Calculated properties

ordered ZnTe0.125Se0.875 (space group F-43m) by HSE06 → density 5.23 g/cm³, energy above competing phases 13 meV/atom
rutile-type ZrO2, window: 120 400 by PBEsol → scattering efficiency of the strongest Raman line between 120 and 400 cm⁻¹ 0.0 10⁻⁹ per cm and steradian, scattering efficiency of all the Raman lines between 120 and 400 cm⁻¹, longitudinal ones aside 0.0 10⁻⁹ per cm and steradian, highest vibration at Γ, without the longitudinal shift 767 cm⁻¹ [experiment: ZrO2 (monoclinic, P21/c): highest zone-centre phonon 757 cm⁻¹ (highest Raman-active mode, Raman spectroscopy)]